DFT results

AlPd₂Pt in P4/mmm, no. 123, using the PtPd₂In cell parameters
functional: PET-OMat-S (machine-learned potential)
bulk modulus B: 109 GPa

Mn₂N in P4₂/mnm, no. 136
functional: r2SCAN meta-GGA
optical reflectance for 589 nm light: 51.79 %
n at 589 nm: 3.421
extinction coefficient at 589 nm: 2.973
n at 193 nm: 1.241
extinction coefficient at 193 nm: 1.451

NiSc₅ in P6₃/mmc, no. 194
functional: MACE-MPA-0 (machine-learned potential)
isotropic shear modulus μ (Hill approximation): 13.57 GPa
VRH-averaged elastic modulus E: 37.16 GPa
single-crystal elastic constant C11: 73.13 GPa
single-crystal elastic constant C12: 32.98 GPa
single-crystal elastic constant C13: 29.45 GPa
single-crystal elastic constant C33: 97.70 GPa

AuPd₂Pt in P4/mmm, no. 123, +3% biaxial strain in (001), no Poisson relaxation
functional: WC
calculated Eg: 0.00 eV

Al₃Co₄Nb₂ in P3̄m1, no. 164
functional: BEEF-vdW
density of states within about 0.2 eV of the Fermi energy: 0.606 states/eV per atom
spin polarization P close to the Fermi level: 32.48 %
largest local magnetic moment (spin contribution): 0.976 μB

CdZn₂Sn₃Se₃Te₃ in P31m, no. 157
functional: HSE06 hybrid DFT
calculated Eg: 1.58 eV

MgRb₂H₄ in I4/mmm, no. 139, using the Cs₂MgH₄ cell parameters
functional: HSE06 hybrid DFT
calculated Eg: 3.97 eV

Au₂Pd₆V in C2/m, no. 12
functional: r2SCAN meta-GGA
distance from vanadium to the closest atom in its first coordination shell: 2.717 angstrom
maximum first-shell bond length around vanadium: 2.796 angstrom

ScCuBrI₃ in P1, no. 1
functional: rVV10
direction-averaged hole mass mh (harmonic mean): 1.301 m₀

Ga₄Si₂TeSe in I4̄, no. 82, external pressure of 1 GPa
functional: LMBJ
calculated Eg: 1.31 eV

CuSc₂GeO₅ in P3m1, no. 156
functional: BEEF-vdW
density of states within about 0.2 eV of the Fermi energy: 0.403 states/eV per atom
spin polarization P close to the Fermi level: -8.53 %
largest local magnetic moment (spin contribution): 0.313 μB

ZnCu₂Si₂ in C2/m, no. 12, +2% biaxial strain in (001), no Poisson relaxation
functional: HSEsol
density of states within about 0.2 eV of the Fermi energy: 0.240 states/eV per atom
strain energy: 8.320 meV/atom
average in-plane stress (tensile positive): 4.439 GPa